Within r²SCAN + SOC, tetragonal scandium iron aluminum boride Sc2Fe5AlB2 (P4/mbm) is found to have an orbital moments (spins along c, Sc) of -0.010 μB, an orbital moments (spins along c, Al) of -0.001 μB, an orbital moments (spins along c, B) of -0.001 μB, an orbital moments (spins along a, Sc) of -0.011 μB, an orbital moments (spins along a, Al) of -0.002 μB and an orbital moments (spins along a, B) of -0.002 μB.
Within r²SCAN+rVV10 shifted to the HSE06 gap, monoclinic NaTeCl6 (C2/m) is found to have a refractive index at 589 nm (along b) of 1.84, a refractive index at 589 nm (nearly perpendicular to the ab plane) of 1.87 and a refractive index at 589 nm (at 8° from a) of 2.13.
MnPS3 (R-3) was studied in r²SCAN + SOC, where its orbital moments (spins along c, Mn) equals 0.004 μB and its orbital moments (spins along a, Mn) equals 0.006 μB.
Within r²SCAN shifted to the HSE06 gap, monoclinic cesium mercury fluoride CsHgF6 (C2/m) is found to have an onset of direct absorption at 10 per μm of 3.27 eV.
Within r²SCAN, tetragonal Zr-Ir-Au compound Zr2IrAu (P4/mmm) is found to have a field gradient Vzz (Ir) of -4.16 ×10²¹ V/m² and a field gradient's asymmetry (Ir) of 0.00.
monoclinic Ba-Au-Ga compound Ba3Au2Ga4 (C2/m) was studied in r²SCAN, where its field gradient Vzz (Au) equals 33.7 ×10²¹ V/m², its field gradient's asymmetry (Au) equals 0.36, its quadrupole coupling size (Au) equals 446 MHz and its highest NQR line (Au) equals 228 MHz.
monoclinic potassium chromium fluoride K2CrF8 (C2/m) was studied in r²SCAN shifted to the HSE06 gap, where its refractive index at 589 nm (at 17° from a) equals 1.63 and its refractive index at 589 nm (at 41° from c) equals 1.72.
Within r²SCAN with HSE06 band edges, the Ti_Nb defect in monoclinic NbYO4 (in the growth environment that most promotes this defect) is found to have a formation energy with Fermi level at valence band top (charge +2) of 0.04 eV, a formation energy with Fermi level at valence band top (charge 0) of 1.57 eV and a formation energy with Fermi level at valence band top (charge -1) of 2.63 eV.
The V_Al defect in luzonite Ga0.75Al0.25As (P-43m) (in the growth environment that most promotes this defect) was studied in r²SCAN with HSE06 band edges, where its formation energy with Fermi level at valence band top (charge +3) equals 1.95 eV, its formation energy with Fermi level at valence band top (charge +2) equals 2.33 eV, its formation energy with Fermi level at valence band top (charge +1) equals 2.47 eV and its formation energy with Fermi level at valence band top (charge -3) equals 4.95 eV.
Within r²SCAN+U+rVV10, LiPbCu2Cl6 (C2) is found to have a formation energy of -1.12 eV per atom.
Ba3Ag2 (R-3) was studied in r²SCAN, where its nearest neighbours (Ag–Ag) equals 3.00 Å and its nearest neighbours (Ba–Ag) equals 3.42 Å.
Cr4Rh5Ir4 (I4/m) was studied in r²SCAN, where its quadrupole coupling size (Ir) equals 34.8 MHz and its highest NQR line (Ir) equals 18.1 MHz.
Within r²SCAN, Ti2Co2Pt (P4/mbm) is found to have a mean spins with what they induce (Co) of 0.55 μB.
Within r²SCAN with HSE06 band edges, the Mg_Cu defect in monoclinic copper niobium oxide CuNb13O33 (C2/m) (in the growth environment that most promotes this defect) (remark: further charges may be stable; By its imaginary polar vibration the perfect crystal would distort at 0 K, and these numbers are for the undistorted form) is found to have a formation energy with Fermi level at valence band top (charge +1) of 0.26 eV and a formation energy with Fermi level at valence band top (charge 0) of 2.23 eV.
Within r²SCAN, orthorhombic strontium fluoride SrF3 (Cmcm) is found to have a distance to the next valence band of its spin of 0.00 eV and a distance to the valence top of the other spin of 0.15 eV.
P4/nmm WO3(001) on P-43m Cu3VSe4(100) was studied in r²SCAN+rVV10, where its work of separation equals 0.39 J/m² and its interface dipole equals 0.03 eV.
hexagonal Ca-Bi compound CaBi (P6_3/mmc) was studied in r²SCAN+rVV10, where its daylight through a 10 nm film equals 59 %.
Within r²SCAN with HSE06 band edges, In on N's site in InN (F-43m) (in equilibrium with the phases into which the crystal would decompose) (remark: further charges may be stable) is found to have a formation energy with Fermi level at valence band top (charge +4) of 0.74 eV, a formation energy with Fermi level at valence band top (charge +3) of 1.12 eV and a formation energy with Fermi level at valence band top (charge +2) of 1.54 eV.
Within r²SCAN, tetragonal Mo-Pt-Ga compound MoPt12Ga3 (P4/mmm) is found to have a field gradient Vzz (Mo) of 0.37 ×10²¹ V/m², a field gradient's asymmetry (Mo) of 0.00, a quadrupole coupling size (Mo) of 0.197 MHz and a highest NQR line (Mo) of 0.059 MHz.
orthorhombic samarium iridium silicide Sm3Ir2Si2 (Cmcm) was studied in r²SCAN, where its energy above hull equals 0.0 meV/atom and its formation energy with spin-orbit coupling equals -1.022 eV/atom.
tetragonal manganese platinum arsenide Mn2Pt9As (P4/mmm) was studied in r²SCAN + SOC, where its magnetic anisotropy constant equals -0.20 MJ/m³ and its magnetic anisotropy energy equals -0.11 meV per magnetic atom.
Within r²SCAN, the 193Ir Mössbauer spectrum of Sc2IrAgC (P4/mmm) is found to have a quadrupole splitting (Ir) of -9.12 mm/s, a field gradient Vzz (Ir) of -59.2 ×10²¹ V/m² and a field gradient's asymmetry (Ir) of 0.00.
monoclinic Mg2Ge2As3P (C2) was studied in r²SCAN, where its rms displacement at 298 K (Mg, a) equals 0.121 Å, its rms displacement at 298 K (Mg, b) equals 0.110 Å, its rms displacement at 298 K (Mg, c) equals 0.110 Å, its rms displacement at 298 K (Ge, a) equals 0.090 Å, its rms displacement at 298 K (Ge, b) equals 0.093 Å and its rms displacement at 298 K (Ge, c) equals 0.094 Å.
Within r²SCAN, LiLaPu2N4 (Cmcm) is found to have a quadrupole coupling size (La) of 34.8 MHz and a highest NQR line (La) of 7.41 MHz.